Simulation summary

[r²SCAN+rVV10] 1,3-dimethylimidazol-2-ylidene adsorbed on amorphous SiO2 with 4.1 OH per nm², coverage 0.69 per nm², intact (remark: one small patch, and a learned potential made the glass; the surface is metastable, as it has a lower form; at best metastable, as a reacted form is lower in r2SCAN+rVV10): net Bader charge on the adsorbate = 0.11 e, vacuum level shift on adsorption = -1.23 eV
[r2SCAN meta-GGA] amorphous InGaZnO4 with a low mass density of 4.75 g cm⁻³, In atom (with a share of the trapped electrons; neighbours O at 2.04, 2.10 and 2.10 Å; nearest metal Zn at 2.79 Å; 1.73 Å from the defect) at an O vacancy (charge 0; the missing O was bonded to 2 In and 1 Ga; nearest metals In at 1.7 Å, Ga at 1.7 Å, In at 1.8 Å, Zn at 3.4 Å and In at 3.8 Å) (remark: such values missed their lab check, which had only other elements; a learned potential made the glass): quadrupole coupling C_Q of ¹¹⁵In = 229 MHz, field-gradient asymmetry η = 0.35